Computed values

r2SCAN gives a Se(As) center (site 2 of 3) in triclinic In₆As₅Sb (space group P1̄, triclinic) (1/10 substitution) a lattice constant a of 4.044 Å, a lattice constant b of 7.072 Å, a lattice constant c of 10.82 Å, a mean distance from the doped site to its 6 nearest neighbours of 2.915 Å and a change in volume per atom of 0.554 %.

r2SCAN predicts that an As(Se) center (next to 1 Ta and 2 W) in a sheet of TaWS₂Se₂ (1/12 substitution) has a lattice constant a of 3.331 Å, a lattice constant b of 5.776 Å, a height between the outermost atoms of 3.361 Å, a mean distance from the doped site to its 3 nearest neighbours of 2.585 Å and a change in area per atom of -0.323 %.

r2SCAN gives a S(O) center (next to 4 Cd) in tetragonal MgCd₄O₅ (space group I4̄, tetragonal) (1/20 substitution) a lattice constant a of 7.909 Å, a lattice constant c of 5.025 Å, a mean distance from the doped site to its 4 nearest neighbours of 2.491 Å and a change in volume per atom of 1.981 %.

r2SCAN predicts that an Al(Ge) center in rhombohedral Sr₂NiGe (space group R3m, rhombohedral) (1/7 substitution) has a lattice constant a of 4.227 Å, a lattice constant c of 24.59 Å, a mean distance from the doped site to its 3 nearest neighbours of 2.448 Å and a change in volume per atom of -0.032 %.

r2SCAN gives cubic TiNb₃ (space group Fm3̄m, cubic) a lattice constant a of 6.572 Å.

PBEsol predicts that monoclinic Pt₂Ag (space group P2/m, monoclinic) has a lattice constant a of 3.933 Å, a lattice constant b of 3.984 Å, a lattice constant c of 6.220 Å, a density of 17.88 g/cm³, a mean distance to the nearest neighbour of 2.765 Å and a mean distance from Pt to its 12 nearest neighbours of 2.793 Å.

PBEsol predicts that MgMnAu2 (space group P4/mmm) has a lattice constant a of 3.206 Å and a lattice constant c of 6.421 Å.

r2SCAN gives tetragonal TiTaWRu (space group P4mm, tetragonal) a lattice constant a of 3.148 Å, a lattice constant c of 6.348 Å, a density of 13.56 g/cm³, a mean distance to the nearest neighbour of 2.723 Å and a shortest distance between two atoms of 2.719 Å.